Calculations on a sheet of Sn3ZnO4 (Pmm2) (2 layers) with HSE06@PBE (remark: doubtful) yield an EA of 2.68 eV.